## TiRh7 (Fm-3m)
PBEsol+SOC results
near-Fermi-level density of states (DOS, window half-width ≈ 0.2 eV): 0.897 states/eV per atom

## WC-type niobium nitride
AM05 results
near-Fermi-level density of states (DOS, window half-width ≈ 0.2 eV): 0.125 states/eV per atom